r2SCAN meta-GGA gives S bound to the Al vacancy in PtAl2 [Fm-3m, cubic] (S adjacent to 4 Pt and 6 Al) (remark: not checked against measurements; the lowest interstitial has a host atom off its site, which may take a high barrier to reach; in the undisturbed crystal it would dissolve less, bind to vacancies much more strongly and perhaps move faster) a ZPE-uncorrected E_bind(S_i–vacancy) with attraction taken as positive of 0.70 eV and an interstitial S–vacancy binding energy including zero-point energy (positive = attractive) of 0.70 eV. RPBE on rescaled r²SCAN geometries gives S bound to the Ni vacancy in Ni3Si [Pm-3m, cubic] (S coordination: 11 Ni + 1 Si, one Si atom shifted from Si site to Ni site) (remark: not checked against measurements; the small cell strains the interstitial, raising its energy) a ZPE-uncorrected E_bind(S_i–vacancy) with attraction taken as positive of 2.96 eV and a S–vacancy binding energy (relative to interstitial S, positive for attraction, with r2SCAN ZPE correction) of 2.99 eV. RPBE on rescaled r²SCAN geometries gives S bound to the Zr vacancy in ZrSi2 [Cmcm, orthorhombic] (S coordinated by 2 Si and 5 Zr, host Si displaced from the lattice sites) (remark: not checked against measurements) a ZPE-uncorrected E_bind(S_i–vacancy) with attraction taken as positive of 2.24 eV and a S–vacancy binding energy (relative to interstitial S, positive for attraction, with r2SCAN ZPE correction) of 2.24 eV.